Computed values

IrGaGe2 in Cmcm, (001) surface, 11.7 Å film / HSE06 / work function: 4.54 eV
HfTi2Te6 in P-31m, nanosheet, 4 layers / r2SCAN+SOC / work function: 4.91 eV
Nb2VC2, (001)-oriented film, about 11 Å thick (on the ordered crystal's own axes), with W for the outermost V / MS-B86bl / work function: 3.34 eV
TiNiGe2 in P4/nmm, (101)-oriented surface, 10.1 Å film / r2SCAN+rVV10 / work function: 4.86 eV
Ta5Ni8 in R-3m, (10-11) surface, 12.2 Å film / r2SCAN / work function: 4.58 eV
Ba2Pt in R-3m, (11-20)-oriented surface, 13.5 Å film / LDA / work function: 2.56 eV
CaYSeS in R3m, (11-20)-oriented surface, 5.9 Å film / r2SCAN / work function: 2.35 eV
FeB-type ZrGe, (110)-oriented surface, 5.1 Å film / PBEsol / work function: 4.11 eV
WRh2 in I41/amd, (001)-oriented surface, 22.9 Å film / PBEsol / work function: 5.03 eV
MnFe4 in I4/mmm, (001)-oriented surface, 14.0 Å film / PBEsol / work function: 4.00 eV
Cu2HfP2 in P-3m1, (10-11)-oriented surface, 8.6 Å film / PBEsol / work function: 5.26 eV
Ag2CuSnSe4 in I-42m, (100)-oriented surface, 5.7 Å film / PBEsol / work function: 5.11 eV
Zr2NbSe6, Te substituting for Se (next to 1 Nb and 2 Zr) in a sheet, 1 in 18 / HSEsol / work function: 5.17 eV
Nb2WTiC4 in R3m, (11-20)-oriented surface, 7.7 Å film / r2SCAN / work function: 3.89 eV
WPt4Cu3 in I4/mmm, (100)-oriented surface, 7.8 Å film / LDA / work function: 5.21 eV
TiNbVIr, (110)-oriented film, about 13 Å thick / r2SCAN / work function: 4.46 eV
GeSi3C in R-3m, (11-20)-oriented surface, 7.2 Å film / HSE06 / work function: 4.86 eV
La3Au2Si4 in C2/m, (010) surface, 8.5 Å film / PBEsol / work function: 3.58 eV
SrCaAg in C2/m, (001)-oriented surface, 14.5 Å film / HSE06 / work function: 2.69 eV
Hf2ZrTiN4 in R-3m, (11-20)-oriented surface, 4.7 Å film / HSE06 / work function: 3.20 eV
Cs2PdAuO4 in Amm2, (010) surface, 13.0 Å film / HSE06 / work function: 4.31 eV
Mg6In2Ga in P-62m, (10-10)-oriented surface, 6.9 Å film / HSEsol+SOC / work function: 3.99 eV
Ag4CuIn in P3m1, (11-20)-oriented surface, 4.4 Å film / r2SCAN (remark: doubtful) / work function: 4.43 eV
AgF2 in I4/mcm, (101)-oriented surface, 11.1 Å film / r2SCAN-L (remark: doubtful: the cells may differ in a second way, such as a distortion that only some of them made, so their differences needn't come from the stated change) / work function: 6.56 eV
TaAs in P63/mmc, (10-10)-oriented surface, 8.7 Å film / HSE06 / work function: 4.37 eV
Sr2Au in Pnnm, (001)-oriented surface, 11.2 Å film / PBEsol / work function: 2.77 eV
TiPd2In in P63/mmc, (10-10)-oriented surface, 11.4 Å film / r2SCAN / work function: 4.47 eV
MoAlSb in I4mm, (100)-oriented surface, 3.4 Å film / r2SCAN / work function: 4.32 eV
CaMgGa2Al in I-4m2, (100)-oriented surface, 10.6 Å film / LDA / work function: 4.07 eV
RhNi3Si2 in Pmc21, (010)-oriented surface, 6.9 Å film / HSE06 (remark: doubtful) / work function: 4.62 eV
SrPdSi in P213, (001)-oriented surface, 13.0 Å film / PBEsol / work function: 3.33 eV
Ag3Ga2 in R-3, (10-11)-oriented surface, 12.0 Å film / r2SCAN+SOC / work function: 4.39 eV